First-principles data

[r²SCAN] Ru2CoAl3 (space group P4/nmm), (100) surface, 8.3 Å film: electronic density of states near the Fermi level (within about 0.2 eV) = 0.762 states/eV per atom
[GGA-PBEsol] Rh6CoPt2 (space group C2/m), (100) surface, 5.4 Å film: electronic density of states near the Fermi level (within about 0.2 eV) = 1.942 states/eV per atom, spin polarization near the Fermi level = -3.12 %, maximum local spin moment = 1.897 Bohr magnetons
[HSE] Mg3PdIn, slab model of the (001) surface, ~9 Å thick, indexed on the ordered crystal's axes, outermost In replaced by Sn (remark: doubtful): electronic density of states near the Fermi level (within about 0.2 eV) = 0.219 states/eV per atom
[optB88-vdW] BaLa2Zn3(110) slab (space group P4/mmm, no. 123), t_film = 8.0 Å: electronic density of states near the Fermi level (within about 0.2 eV) = 0.934 states/eV per atom
[GGA-PBEsol] V5CoPt4(110) slab (space group P4/mmm, no. 123), t_film = 7.5 Å: electronic density of states near the Fermi level (within about 0.2 eV) = 1.318 states/eV per atom
[GGA-PBEsol] Ni2GaS3(010) slab (space group Cc, no. 9), t_film = 5.4 Å: electronic density of states near the Fermi level (within about 0.2 eV) = 1.055 states/eV per atom
[DFT-LDA] Zr5Fe4Rh (space group P4/mmm), (101) surface, 9.3 Å film: electronic density of states near the Fermi level (within about 0.2 eV) = 1.064 states/eV per atom, spin polarization near the Fermi level = -8.85 %, maximum local spin moment = 2.269 Bohr magnetons
[TM] Sr2PtI(100) slab (space group P2_1/m, no. 11), t_film = 12.3 Å (remark: doubtful): electronic density of states near the Fermi level (within about 0.2 eV) = 0.397 states/eV per atom
[HSE] MnIr4 (space group I4/m, no. 87) (remark: not the ground state): electronic density of states near the Fermi level (within about 0.2 eV) = 0.574 states/eV per atom, spin polarization near the Fermi level = 20.70 %, maximum local spin moment = 4.093 Bohr magnetons
[HISS] MgAg3, (0001) film, about 7 Å thick: electronic density of states near the Fermi level (within about 0.2 eV) = 0.359 states/eV per atom
[r²SCAN] Hf2FeCu (space group P4/mmm, no. 123): electronic density of states near the Fermi level (within about 0.2 eV) = 0.747 states/eV per atom, ⟨vF⟩ = 3.970 10⁵ m/s, spin polarization near the Fermi level = -13.39 %, GH = 48.29 GPa, VRH-averaged elastic modulus E = 129.8 GPa, C11 = 210.0 GPa
[HSE] Y5Bi4Se(110) slab (space group I4/m, no. 87), t_film = 6.9 Å: electronic density of states near the Fermi level (within about 0.2 eV) = 0.375 states/eV per atom
[HSE] Mg2AuAg (space group Fm-3m), (110) surface, 11.5 Å film: electronic density of states near the Fermi level (within about 0.2 eV) = 0.318 states/eV per atom
[r²SCAN] YRhPdIn (space group F-43m): electronic density of states near the Fermi level (within about 0.2 eV) = 0.644 states/eV per atom, ⟨vF⟩ = 5.076 10⁵ m/s
[GGA-PBEsol] MnPdS2 (space group R-3m), (11-20) surface, 9.3 Å film: electronic density of states near the Fermi level (within about 0.2 eV) = 0.540 states/eV per atom, spin polarization near the Fermi level = -20.55 %, maximum local spin moment = 2.318 Bohr magnetons
[HSE] Pt3S2Se2Te2(110) slab (space group C2/m, no. 12), t_film = 11.0 Å: electronic density of states near the Fermi level (within about 0.2 eV) = 0.281 states/eV per atom